DFT results

When SbTeSe (C2/m) is calculated with r2SCAN+rVV10, the heat of formation is -0.18 eV/atom.
When Cs₃BiO (Cm) is calculated with r2SCAN+rVV10, the heat of formation is -1.00 eV/atom.
When TiTaCr2C3 (Cm) is calculated with PBEsol, the heat of formation is -0.54 eV/atom.
When NiW₅Mo₂S₁₄ (P1) is calculated with r2SCAN+rVV10, the heat of formation is -0.87 eV/atom.
When BaSr8In12Se15 (P31m) is calculated with r2SCAN+rVV10, the heat of formation is -1.36 eV/atom.
We ran r2SCAN on YSbO₃ (P2₁/c) and found that its heat of formation is -2.65 eV/atom.
When CsSr7Cu4(AsO4)7(SO4) (Pm) is calculated with r2SCAN+U, the heat of formation is -2.06 eV/atom.
When MoCoSi (Ama2) is calculated with r2SCAN, the heat of formation is -0.45 eV/atom.
When Ti₅CuSb₃ (P6₃/mcm) is calculated with PBEsol, the heat of formation is -0.56 eV/atom.
When Pb(CO₃)₂ (I4̄2d) is calculated with r2SCAN, the heat of formation is -1.15 eV/atom.
We ran r2SCAN+U+rVV10 on Y₂V₂Si₃O₁₂ (I4₁/acd) and found that its heat of formation is -3.20 eV/atom.
When SbSeBr (P3̄m1) is calculated with r2SCAN+D4, the heat of formation is -0.45 eV/atom.
When Tc₉Al₁₀Ge₈ (I4mm) is calculated with r2SCAN, the heat of formation is -0.46 eV/atom.
When Ir₃GaAs₂ (Pnma) is calculated with r2SCAN, the heat of formation is -0.33 eV/atom.
When PtCu8 (P-1) is calculated with r2SCAN, the heat of formation is -0.07 eV/atom.
When Ca₁₁LaPd₁₁ScF₇₂ (P1) is calculated with r2SCAN, the heat of formation is -2.66 eV/atom.